{"formula": "ordered Ni2Ge0.5Si0.5", "sg": "P21/m, No. 11", "xc": "DFT (r2SCAN)", "shear modulus [GPa]": 60, "Young's modulus [GPa]": 164}
{"formula": "AsO2", "sg": "C2/c", "xc": "r2SCAN+rVV10", "shear modulus [GPa]": 109, "Young's modulus [GPa]": 261}
{"formula": "W6AlGe", "sg": "Pmma", "xc": "DFT (r2SCAN)", "shear modulus [GPa]": 150, "Young's modulus [GPa]": 378}
{"formula": "ordered SiTe0.25Se1.75", "sg": "P2, No. 3", "xc": "DFT (r2SCAN)", "shear modulus [GPa]": 16, "Young's modulus [GPa]": 40}
{"formula": "Fe7AlB6", "sg": "Pmma", "xc": "DFT (r2SCAN)", "shear modulus [GPa]": 157, "Young's modulus [GPa]": 384}
{"formula": "HfReN3", "sg": "Cmcm", "xc": "DFT (r2SCAN)", "shear modulus [GPa]": 147, "Young's modulus [GPa]": 382}
{"formula": "Y3AlBr3 (yttrium aluminum bromide)", "sg": "Pm-3m, No. 221", "xc": "r2SCAN+rVV10", "shear modulus [GPa]": 34, "Young's modulus [GPa]": 83}
{"formula": "HfTe (hafnium telluride)", "sg": "P4/nmm, No. 129", "xc": "r2SCAN+D3", "shear modulus [GPa]": 38, "Young's modulus [GPa]": 93}
{"formula": "Y2ThNi2 intermetallic", "sg": "Immm, No. 71", "xc": "DFT (r2SCAN)", "shear modulus [GPa]": 32, "Young's modulus [GPa]": 84}
{"formula": "LiCaCu2Al2 intermetallic", "sg": "Cmmm, No. 65", "xc": "DFT (PBEsol)", "shear modulus [GPa]": 41, "Young's modulus [GPa]": 100}
{"formula": "zinc fluorogermanate", "sg": "R-3, No. 148", "xc": "r2SCAN+rVV10", "shear modulus [GPa]": 38, "Young's modulus [GPa]": 88}
{"formula": "NaYOs3Si3", "sg": "P4/nmm", "xc": "DFT (r2SCAN)", "shear modulus [GPa]": 62, "Young's modulus [GPa]": 157}
{"formula": "Zr3Ta2Ga3C (zirconium tantalum gallium carbide)", "sg": "P63/mcm, No. 193", "xc": "DFT (r2SCAN)", "shear modulus [GPa]": 105, "Young's modulus [GPa]": 258}
{"formula": "Cd3In3As2PSe3", "sg": "Cm, No. 8", "xc": "DFT (r2SCAN)", "shear modulus [GPa]": 23, "Young's modulus [GPa]": 60}
{"formula": "CaMgNiH4", "sg": "P213", "xc": "DFT (r2SCAN)", "shear modulus [GPa]": 33, "Young's modulus [GPa]": 81}
{"formula": "KIn(SH)3", "sg": "R-3, No. 148", "xc": "r2SCAN+rVV10", "shear modulus [GPa]": 6, "Young's modulus [GPa]": 16}
{"formula": "TiRu4Ta3O16 (titanium ruthenium tantalum oxide)", "sg": "Pmm2, No. 25", "xc": "DFT (r2SCAN)", "shear modulus [GPa]": 98, "Young's modulus [GPa]": 261}
{"formula": "RaRhAl4 intermetallic", "sg": "Pmma, No. 51", "xc": "DFT (r2SCAN)", "shear modulus [GPa]": 37, "Young's modulus [GPa]": 91}
{"formula": "Zr2AuN", "sg": "P63/mmc", "xc": "DFT (r2SCAN)", "shear modulus [GPa]": 69, "Young's modulus [GPa]": 181}
{"formula": "Rb2MgSiTe2Se2", "sg": "P21212, No. 18", "xc": "r2SCAN+rVV10", "shear modulus [GPa]": 13, "Young's modulus [GPa]": 33}
{"formula": "CuAl3PN5", "sg": "C2221", "xc": "DFT (r2SCAN)", "shear modulus [GPa]": 126, "Young's modulus [GPa]": 317}
{"formula": "Nb4MoO13 (niobium molybdenum oxide)", "sg": "Pm, No. 6", "xc": "DFT (r2SCAN)", "shear modulus [GPa]": 52, "Young's modulus [GPa]": 137}
{"formula": "B6Sb", "sg": "P-3m1, No. 164", "xc": "DFT (r2SCAN)", "shear modulus [GPa]": 32, "Young's modulus [GPa]": 76}
{"formula": "Ni6Al2O9", "sg": "P-31m", "xc": "r2SCAN+U", "shear modulus [GPa]": 111, "Young's modulus [GPa]": 280}
{"formula": "LaCoGa intermetallic", "sg": "C2/m, No. 12", "xc": "DFT (r2SCAN)", "shear modulus [GPa]": 33, "Young's modulus [GPa]": 83}
{"formula": "TlSr2RhNb2O9", "sg": "P-3m1, No. 164", "xc": "DFT (r2SCAN)", "shear modulus [GPa]": 99, "Young's modulus [GPa]": 252}
{"formula": "Hf2O3Te", "sg": "Pca21, No. 29", "xc": "r2SCAN+rVV10", "shear modulus [GPa]": 51, "Young's modulus [GPa]": 125}
{"formula": "Ge2MoO6", "sg": "C2/m, No. 12", "xc": "r2SCAN+rVV10", "shear modulus [GPa]": 131, "Young's modulus [GPa]": 335}
{"formula": "ordered Nd2Te0.5Se2.5", "sg": "I-4, No. 82", "xc": "r2SCAN+rVV10", "shear modulus [GPa]": 34, "Young's modulus [GPa]": 87}
{"formula": "ScNiAs (scandium nickel arsenide)", "sg": "F-43m, No. 216", "xc": "DFT (r2SCAN)", "shear modulus [GPa]": 76, "Young's modulus [GPa]": 189}
{"formula": "ZnGe8N10", "sg": "R-3", "xc": "DFT (r2SCAN)", "shear modulus [GPa]": 32, "Young's modulus [GPa]": 75}
{"formula": "Lu5Co6Ni5", "sg": "Imm2", "xc": "DFT (r2SCAN)", "shear modulus [GPa]": 38, "Young's modulus [GPa]": 103}